DFT results

(100) CuO surface (I4/m), 3.4 Å thick film / HSE06 (remark: doubtful) / electron work function 4.97 eV; vs measured: CuO (C2/c): work function 5.34 eV (photoemission)
(110) Sc₂RuCo surface (P4/mmm), 4.4 Å thick film / r²SCAN / electron work function 3.54 eV
(110) Zr₂Al₃ surface (P4/m), 9.4 Å thick film / r²SCAN / electron work function 3.61 eV
MgAg2Cu (I-4m2), (100) surface, 7.9 Å film / LDA / electron work function 4.30 eV